r2SCAN meta-GGA predicts that InCoMn2N (P4/mmm, No. 123) (biaxial ε∥ = +1%, (001) plane) has a density of states within about 0.2 eV of the Fermi level of 0.655 states/eV per atom, a spin polarisation near the Fermi level of -64.14 % and a largest spin moment on one atom of 3.024 μB. DFT-LDA gives LiVSe2 (R3m) (+1.5% biaxial strain in the (0001) plane) a hole mass (harmonic mean over directions) of 1.147 m_e, an energy relative to the unstrained cell of 3.927 meV/atom and a mean in-plane stress, positive in tension of 2.687 GPa.